| Crystal | Symmetry | System | Functional | Remark | Result |
|---|---|---|---|---|---|
| arsenic on the gallium site near the interface of Al2O3 on cation-terminated In0.5Ga0.5As(001) | - | 6.5 Å into the In0.5Ga0.5As from interface 1, the upper cation-terminated (001) face of In0.5Ga0.5As against Al2O3, at a site bonded to 4 As, Fermi level at the VBM of In0.5Ga0.5As, against grey As and α-Ga | HSE06 | one site in one model; a hybrid's energy for a metal is a doubtful reference; not checked against measurements | formation energy (charge +1) 1.78 eV; formation energy (charge 0) 2.17 eV |
| Si3N4/Al0.25Ga0.75N (polar faces) | - | N atom (bonded to 1 H at 1.02 Å, 1 Si at 1.71 Å and 1 Ga at 1.89 Å; 3.9 Å from the defect's centre; 1.2 Å into the amorphous Si3N4 from the interface at the metal face (0001) of Al0.25Ga0.75N) at interstitial H (charge -1; 0.9 Å into the amorphous Si3N4 from the interface at the metal face (0001) of Al0.25Ga0.75N) in a stack | PBEsol ΔSCF on HSE06 geometries | atoms' shifts narrowly missed their lab check; one small model of the interface; a bond of the stack has broken; includes this model's interface dipole | core-level N 1s binding-energy shift (relative to the mean line inside the Al0.25Ga0.75N without the defect) -1.22 eV; initial-state part of the N 1s shift (relative to the mean line inside the Al0.25Ga0.75N without the defect) -1.87 eV; final-state (screening) part of the N 1s shift (relative to the mean line inside the Al0.25Ga0.75N without the defect) 0.65 eV |
| amorphous In-Ga-Zn oxide (In:Ga:Zn = 1:4:1) | - | O atom (bonded to 2 In, 1 Ga and 1 Zn at 1.86 to 2.34 Å), defect-free, quenched sample 4 | HSE06 on r²SCAN geometries | such values missed their lab check; a learned potential made the glass | quadrupole coupling C_Q of ¹⁷O -3.19 MHz |
| bulk TiO2 | I41/amd | etch reaction TiO2(s) + 4 CF3COOH(g) → Ti(CF3COO)4(g) + 2 H2O(g) | r²SCAN+rVV10 | the last uptake includes an O atom's return to its site | overall reaction energy per atom removed 0.76 eV |
| reaction of H3PO4 with Zn(OH)(H2O)2–SeH (model compound for ZnSe) that cleaves the Zn–Se linkage in aqueous solution | - | plus 3 explicit H2O, etchant conc. 1 M, route beginning with attachment of the incoming group to the metal | PBE0-D3(BJ)/SMD//B3LYP-D4 | this method missed its lab check; the metal has fewer neighbors than in many solids, so may react far more easily than its film; the metal may hold too few waters; ωB97M-V's barriers on metals are below measured ones | Gibbs energy barrier at 25 °C (largest rise from the reactants or any minimum reached first) 57.8 kJ/mol; log10 of the Eyring rate per bond in s⁻¹ (25 °C, 1 mol/L of etchant) 2.7 |
| 3C-silicon carbide | F-43m | complex of antisite C on the Si sublattice and Al at the Si position, 3C polytype, charge -1, Cs symmetry, local vibrational mode: the 2nd highest of 4, mostly of atoms other than the defect's C, in a phonon gap | r2SCAN | its lab check passed, but had no case like this | isotope shift of the harmonic wavenumber (¹³C in place of ¹²C at the defect's C) -1.7 cm-1; isotope shift of the harmonic wavenumber (¹³C in place of ¹²C at a C 1.68 Å from the defect's C) -7.6 cm-1 |
| monoclinic hafnium oxide | - | complex of W at the Hf position and Sn at the Hf position, charge -1, spin 1/2, about C1 symmetry, nucleus: O with 1 W at 2.12 Å, 2 Hf at 2.14 to 2.21 Å and 1 Sn at 2.38 Å, 2.12 Å from the atom with the most spin | HSE06 | this charge is never the stable one; may be spin-contaminated | net p spin on the atom (in its PAW sphere) -0.040 electrons |
| amorphous InZnO_x (In/Zn = 1/5) | - | O atom (neighbours Zn at 2.01 Å (which has 4 O), Zn at 2.02 Å (4 O), In at 2.07 Å (4 O), Zn at 2.13 Å (5 O); 2.55 Å from the defect) at an O vacancy (charge 0; the missing O was bonded to 3 In and 2 Zn; nearest metals In at 1.5 Å, Zn at 2.2 Å, Zn at 2.3 Å, In at 2.6 Å and In at 2.6 Å) | LAK with a full core hole on r²SCAN geometries | such values missed their lab check; a learned potential made the glass | shift of the onset of the O K-edge absorption (relative to the same atom without the defect) -1.03 eV; shift of the centroid of the O K-edge absorption (relative to the same atom without the defect) -0.38 eV |
| HfSiO4 | I41/amd | F on O's site next to a vacancy of Hf, charge -1, C1 symmetry | RPBE at r²SCAN's lattice | - | bond length F-Si (at the defect) 1.626 Å; bond length O-O (at the defect) 1.499 Å |
| As vacancy near the HfO2/In-terminated InAs(001) interface | - | 1.9 Å deep in InAs, measured from interface 1 (upper cation-terminated (001) face of InAs against HfO2), 4 In neighbours | r2SCAN | one site in one model; not converged with the cell's size; the same calculation in HSE06 missed its lab check | effective correlation energy U (charge +2) -0.26 eV; effective correlation energy U (charge +1) 0.76 eV |
| wurtzite GaN | P63mc | P on N's site next to interstitial F, charge -1, Cs symmetry, local vibrational mode: the 9th highest of 9, mainly a stretch of Ga-F, in a phonon gap | r2SCAN | its lab check passed, but had no case like this; the structure may be metastable in r2SCAN | harmonic wavenumber 353 cm-1 |
| P/N co-substituted anatase TiO2 with 1 P on the Ti sublattice and 1 N on the O sublattice per 16 f.u. | - | lowest-energy config. found, stress σ = 0, s.g. P1, ideal anatase axes a ≤ b | PBEsol on r²SCAN+rVV10 geometries | not checked against measurements | mean Born effective charge of O along a -3.13 e; mean Born effective charge of O along b -3.05 e; mean Born effective charge of O along c -2.73 e; mean Born effective charge of N along a -4.00 e; mean Born effective charge of N along b -1.31 e; mean Born effective charge of N along c -3.20 e |